First-principles data

Task: estimate the HSE06 on r²SCAN geometries result for an O atom (bonded to 3 Ga; 3.96 Å from the defect) at an O vacancy (charge +2; the missing O was bonded to 2 Ga and 2 Zn; nearest metals Ga at 2.1 Å, Zn at 2.2 Å, Ga at 2.4 Å, Ga at 3.5 Å and Zn at 3.5 Å) in amorphous Ga-Zn-O with Ga:Zn = 2:1 (remark: such values missed their lab check; a learned potential made the glass; includes a lasting rearrangement of the glass).
Answer: ¹⁷O quadrupolar coupling constant C_Q 5.33 MHz

Task: estimate the r2SCAN result for an O atom (bonded to 1 In and 2 Ga; 2.59 Å from the defect) at an O vacancy holding one H (charge -1; as H on metal; the missing O was bonded to 1 In and 3 Ga; nearest metals Ga at 1.8 Å, Ga at 2.0 Å, In at 2.5 Å, Ga at 2.5 Å and Ga at 3.1 Å) in amorphous In-Ga-Zn oxide (In:Ga:Zn = 1:4:1) (remark: such values missed their lab check; a learned potential made the glass; metals trap two of the electrons, and in HSE06 such forms are almost never as stable as charge +1).
Answer: ¹⁷O quadrupolar coupling constant C_Q 5.57 MHz and EFG tensor asymmetry 0.54

Q: What does LAK on r²SCAN geometries give for an O atom (bonded to 2 In and 1 Ga at 1.83 to 2.16 Å) in non-crystalline In–Ga–Zn oxide with [In]:[Ga]:[Zn] = 1:1:2 (quenched sample no. 8, free of defects) (remark: such values missed their lab check; a learned potential made the glass)?
A: The ¹⁷O quadrupolar coupling constant C_Q is 4.41 MHz.

Task: estimate the r2SCAN result for an O atom (bonded to 3 In; 3.79 Å from the defect) at an O vacancy with one H 3.7 Å away (charge -1; as H on metal; the missing O was bonded to 3 In; the metals nearest to the vacant site are In at 1.9 Å, In at 2.0 Å, In at 2.4 Å, In at 2.7 Å and Zn at 4.0 Å) in amorphous In-Zn oxide (In:Zn = 5:1) (remark: such values missed their lab check; a learned potential made the glass; the structure isn't a minimum in HSE06; it may ionize in a larger cell; metals trap two of the electrons, and in HSE06 such forms are almost never as stable as charge +1).
Answer: ¹⁷O quadrupolar coupling constant C_Q 7.37 MHz and EFG tensor asymmetry 0.26

Task: estimate the HSE06 on r²SCAN geometries result for an O atom (bonded to 3 In; 2.81 Å from the defect) at an O vacancy holding one H (charge -1; as H on metal; the missing O was bonded to 3 In; nearest metals In at 2.0 Å, In at 2.1 Å, In at 2.3 Å, In at 3.1 Å and In at 3.3 Å) in non-crystalline In–Ga–Zn oxide with [In]:[Ga]:[Zn] = 4:1:1 (remark: such values missed their lab check; a learned potential made the glass; metals trap two of the electrons, and in HSE06 such forms are almost never as stable as charge +1; includes a lasting rearrangement of the glass).
Answer: ¹⁷O quadrupolar coupling constant C_Q 4.95 MHz

Q: What does HSE06 on r²SCAN geometries give for an O atom (bonded to 4 Zn; 3.18 Å from the defect) at interstitial H (charge -1; as H on metal; nearest metals Zn at 1.8 Å, Zn at 1.8 Å, Zn at 2.6 Å, Zn at 2.8 Å and Zn at 2.8 Å) in amorphous Ga-Zn oxide (Ga:Zn = 1:5) (remark: such values missed their lab check; a learned potential made the glass; usually not the lowest form at this charge)?
A: The ¹⁷O quadrupolar coupling constant C_Q is 2.25 MHz.

Task: estimate the r2SCAN result for an O atom (bonded to 2 Ga and 1 Zn; 3.88 Å from the defect) at an O vacancy (charge +2; the missing O was bonded to 2 In and 1 Zn; nearest metals In at 1.7 Å, In at 2.4 Å, Zn at 2.8 Å, Ga at 3.1 Å and Zn at 3.5 Å) in non-crystalline In–Ga–Zn oxide with [In]:[Ga]:[Zn] = 2:1:2 (remark: such values missed their lab check; a learned potential made the glass).
Answer: ¹⁷O quadrupolar coupling constant C_Q 4.00 MHz and EFG tensor asymmetry 0.03

Q: What does HSE06 on r²SCAN geometries give for an O atom (bonded to 1 In, 1 Ga and 1 Zn; 3.08 Å from the defect) at an O vacancy with one H 3.7 Å away (charge -1; as H on metal; the missing O was bonded to 1 In, 1 Ga and 2 Zn; the metals nearest to the vacant site are Ga at 1.2 Å, Ga at 1.7 Å, Ga at 2.8 Å, Zn at 3.0 Å and In at 3.3 Å) in melt-quenched amorphous InGaZnO4 (quench rate 3 K/ps) (remark: such values missed their lab check; a learned potential made the glass; it may ionize in a larger cell; metals trap two of the electrons, and in HSE06 such forms are almost never as stable as charge +1)?
A: The ¹⁷O quadrupolar coupling constant C_Q is 5.46 MHz.

Q: What does LAK on r²SCAN geometries give for an O atom (bonded to 2 Ga and 1 Zn; 3.46 Å from the defect) at interstitial H (charge -1; as H on metal; nearest metals Zn at 1.7 Å, Zn at 1.7 Å, Ga at 3.1 Å, Ga at 3.2 Å and Ga at 3.4 Å) in amorphous Ga-Zn-O with Ga:Zn = 1:1 (remark: such values missed their lab check; a learned potential made the glass; usually not the lowest form at this charge; the sign means little, as η is near 1)?
A: The ¹⁷O quadrupolar coupling constant C_Q is 4.18 MHz.

Task: estimate the HSE06 on r²SCAN geometries result for an O atom (of a hydroxyl; neighbours Zn at 2.04 Å (which has 4 O), Ga at 2.13 Å (6 O), In at 2.47 Å (5 O); H at 0.971 Å; 0.97 Å from the defect) at interstitial H (charge -1; as a hydroxyl; nearest metals Zn at 2.4 Å, Ga at 2.4 Å, In at 2.7 Å, Zn at 2.8 Å and Zn at 2.8 Å) in non-crystalline In–Ga–Zn oxide with [In]:[Ga]:[Zn] = 1:3:2 (remark: such values missed their lab check; a learned potential made the glass; metals trap two of the electrons, and in HSE06 such forms are almost never as stable as charge +1).
Answer: ¹⁷O quadrupolar coupling constant C_Q -6.62 MHz and EFG tensor asymmetry 0.50

Task: estimate the LAK on r²SCAN geometries result for an O atom (bonded to 2 In and 1 Ga; 3.21 Å from the defect) at interstitial H (charge +1; as a hydroxyl; nearest metals Ga at 2.5 Å, Ga at 2.6 Å, In at 2.8 Å, Ga at 2.8 Å and Ga at 2.8 Å) in amorphous In-Ga-O with In:Ga = 1:5 (remark: such values missed their lab check; a learned potential made the glass; includes a lasting rearrangement of the glass).
Answer: ¹⁷O quadrupolar coupling constant C_Q 4.46 MHz

Task: estimate the r²SCAN with semicore states result for an O atom (bonded to 2 In and 1 Ga at 1.88 to 2.08 Å) in amorphous In-Ga-O with In:Ga = 1:1 (quenched sample no. 8, free of defects) (remark: such values missed their lab check; a learned potential made the glass).
Answer: ¹⁷O quadrupolar coupling constant C_Q 5.70 MHz

Task: estimate the r2SCAN result for an O atom (bonded to 3 In and 1 Ga; 2.41 Å from the defect) at an O vacancy (charge +2; the missing O was bonded to 2 In, 1 Ga and 1 Zn; nearest metals In at 2.1 Å, Ga at 2.2 Å, In at 2.3 Å, Zn at 2.6 Å and In at 3.2 Å) in non-crystalline In–Ga–Zn oxide with [In]:[Ga]:[Zn] = 2:3:1 (remark: such values missed their lab check; a learned potential made the glass).
Answer: ¹⁷O quadrupolar coupling constant C_Q -2.74 MHz and EFG tensor asymmetry 0.62

Q: What does r2SCAN give for an O atom (bonded to 2 Ga and 1 Zn; 3.74 Å from the defect) at interstitial H (charge -1; as H on metal; nearest metals Zn at 1.7 Å, Ga at 1.7 Å, Ga at 2.6 Å, Ga at 2.6 Å and Ga at 3.3 Å) in amorphous Ga-Zn-O with Ga:Zn = 5:1 (remark: such values missed their lab check; a learned potential made the glass; usually not the lowest form at this charge)?
A: The ¹⁷O quadrupolar coupling constant C_Q is 5.56 MHz and the EFG tensor asymmetry is 0.29.

Task: estimate the HSE06 on r²SCAN geometries result for an O atom (bonded to 1 In, 1 Ga and 1 Zn; 3.54 Å from the defect) at an O vacancy (charge 0; the missing O was bonded to 1 In and 2 Zn; nearest metals Zn at 1.6 Å, Zn at 1.7 Å, In at 1.8 Å, Zn at 2.8 Å and In at 3.0 Å) in non-crystalline In–Ga–Zn oxide with [In]:[Ga]:[Zn] = 1:1:4 (remark: such values missed their lab check; a learned potential made the glass).
Answer: ¹⁷O quadrupolar coupling constant C_Q 4.87 MHz

Task: estimate the LAK on r²SCAN geometries result for an O atom (bonded to 1 In and 2 Ga at 1.83 to 2.14 Å) (the lower in coupling of 2 such) in non-crystalline In–Ga–Zn oxide with [In]:[Ga]:[Zn] = 1:2:1 (quenched sample no. 6, free of defects) (remark: such values missed their lab check; a learned potential made the glass; the sign means little, as η is near 1).
Answer: ¹⁷O quadrupolar coupling constant C_Q -4.36 MHz

Q: What does LAK on r²SCAN geometries give for an O atom (bonded to 4 In at 2.08 to 2.36 Å) in non-crystalline In–Ga–Zn oxide with [In]:[Ga]:[Zn] = 3:1:1 (quenched sample no. 7, free of defects) (remark: such values missed their lab check; a learned potential made the glass)?
A: The ¹⁷O quadrupolar coupling constant C_Q is -1.84 MHz.

Q: What does LAK on r²SCAN geometries give for an O atom (bonded to 3 In and 1 Ga; 2.51 Å from the defect) at interstitial H (charge -1; as H on metal; nearest metals Ga at 1.7 Å, In at 2.0 Å, Ga at 2.6 Å, In at 3.6 Å and Ga at 3.7 Å) in amorphous In-Ga-O with In:Ga = 3:1 (remark: such values missed their lab check; a learned potential made the glass; usually not the lowest form at this charge)?
A: The ¹⁷O quadrupolar coupling constant C_Q is 2.22 MHz.

Q: What does HSE06 on r²SCAN geometries give for an O atom (bonded to 1 In, 2 Ga and 1 Zn; 2.83 Å from the defect) at an O vacancy holding two H (charge 0; as two H on metals; the missing O was bonded to 2 Ga and 1 Zn; nearest metals Ga at 1.8 Å, Ga at 1.9 Å, Zn at 2.5 Å, Ga at 2.6 Å and Zn at 3.2 Å) in amorphous In-Ga-Zn oxide (In:Ga:Zn = 1:3:6) (remark: such values missed their lab check; a learned potential made the glass; the sign means little, as η is near 1)?
A: The ¹⁷O quadrupolar coupling constant C_Q is -4.40 MHz.

Task: estimate the r²SCAN with semicore states result for an O atom (bonded to 4 In at 2.14 to 2.22 Å) in amorphous In-Zn-O with In:Zn = 2:1 (quenched sample no. 8, free of defects) (remark: such values missed their lab check; a learned potential made the glass).
Answer: ¹⁷O quadrupolar coupling constant C_Q 2.01 MHz

Task: estimate the r²SCAN with semicore states result for an O atom (bonded to 2 In and 1 Ga at 1.92 to 2.17 Å) in amorphous In-Ga-O with In:Ga = 2:1 (quenched sample no. 7, free of defects) (remark: such values missed their lab check; a learned potential made the glass).
Answer: ¹⁷O quadrupolar coupling constant C_Q 4.49 MHz

Q: What does LAK on r²SCAN geometries give for an O atom (bonded to 1 In and 3 Zn; 3.09 Å from the defect) at an O vacancy (charge +2; the missing O was bonded to 2 In and 2 Zn; nearest metals Zn at 2.0 Å, In at 2.4 Å, Zn at 2.6 Å, In at 2.9 Å and Zn at 3.3 Å) in amorphous In-Zn-O with In:Zn = 1:5 (remark: such values missed their lab check; a learned potential made the glass)?
A: The ¹⁷O quadrupolar coupling constant C_Q is 2.14 MHz.

Task: estimate the HSE06 on r²SCAN geometries result for an O atom (bonded to 2 In, 1 Ga and 1 Zn; 3.68 Å from the defect) at interstitial H (charge +1; as a hydroxyl; nearest metals Zn at 2.4 Å, Ga at 2.4 Å, In at 2.4 Å, In at 2.5 Å and Zn at 2.6 Å) in non-crystalline In–Ga–Zn oxide with [In]:[Ga]:[Zn] = 5:1:3 (remark: such values missed their lab check; a learned potential made the glass).
Answer: ¹⁷O quadrupolar coupling constant C_Q 2.38 MHz

Q: What does HSE06 on r²SCAN geometries give for an O atom (bonded to 2 In and 2 Zn; 3.81 Å from the defect) (the higher in coupling of 2 such) at an O vacancy (charge +2; the missing O was bonded to 1 In, 1 Ga and 1 Zn; nearest metals Zn at 1.8 Å, Ga at 2.0 Å, In at 2.6 Å, In at 3.3 Å and In at 3.4 Å) in amorphous In-Ga-Zn oxide (In:Ga:Zn = 3:1:2) (remark: such values missed their lab check; a learned potential made the glass; the structure isn't a minimum in HSE06)?
A: The ¹⁷O quadrupolar coupling constant C_Q is -2.58 MHz.